Simulation summary

Crystal; Space group; Method; Enthalpy of formation [eV/atom]
Zr2SnSi3; C2221; r2SCAN; -0.43
Bi8Se3S9; P-1; HSE06+D3; -0.43
lithium niobium oxide (Li7NbO6); P1; HSE06; -2.23
barium manganese arsenide (BaMn2As2); I4/mmm; r2SCAN; -0.99